gas-phase dissociative electron attachment e⁻ + SiH2(NCMe) → SiH(NCMe)⁻ + H, NCMe: acetonitrile | CCSD(T)//ωB97X-D3(BJ) (remark: not checked against measurements) | thermochemical threshold at 0 K 1.92 eV
a-Ga2O3, O atom (neighbours Ga at 1.85 Å (which has 4 O), Ga at 1.89 Å (4 O), Ga at 2.05 Å (5 O); 3.57 Å from the defect) at an O vacancy (charge 0; the missing O was bonded to 2 Ga; nearest metals Ga at 1.3 Å, Ga at 1.6 Å, Ga at 3.0 Å, Ga at 3.5 Å and Ga at 3.7 Å) | r2SCAN (remark: not checked against measurements; a learned potential made the glass; includes a lasting rearrangement of the glass; with the core hole its sign may differ) | initial-state O 1s core-level binding energy shift relative to the O average in the defect-free film -0.15 eV | initial-state ΔBE(O 1s) vs. the same atom without the defect -0.84 eV